| crystal | symmetry | case | theory | strain energy per atom [meV atom⁻¹] | τ [GPa] |
|---|---|---|---|---|---|
| lithium tin bromide LiSnBr3 | P21/m | +3.38% shear strain between [100] and [010] | r2SCAN+D3(BJ)-ATM | 0.281 | 0.084 |